Calculated properties

HSE06@PBE predicts that Ag5PS4ICl (Pm) has a calculated band gap of 2.28 eV.